First-principles data

formula & space group & method & remark & energy of mixing from Ga6PAs2Sb3 and Al6PAs2Sb3 in the Pm structure [meV/atom] \\
\hline
Al4Ga2PAs2Sb3 & Pm & HSE06 & doubtful: it includes the strain energy of another functional's geometry & 6.364 \\